DFT results

[transition-state theory on optB88-vdW//r²SCAN+rVV10 (no better than guessing on published processes)] a-Si3N4 with 4.3×10¹⁴ cm⁻² NH2 and 4.3×10¹⁴ cm⁻² NH versus a-SiO2 with 4.1×10¹⁴ cm⁻² OH, initial uptake of HfCl4 after the inhibitor acetylacetone (enol) (100 Pa; a full layer wherever it stays), precursor partial pressure 10 Pa (remark: r2SCAN+rVV10 missed its lab check on sticking probabilities; first steps on ideal surfaces, not a film's selectivity; one patch of a glass that a learned potential made; the slab has a lower form; this approach missed its lab check on selectivity; uptake on Si3N4 may be too high): log10 of the uptake rate on Si3N4 over that on SiO2 (250 °C) = -21.2, log10 of the uptake rate on Si3N4 over that on SiO2 (350 °C) = -18.7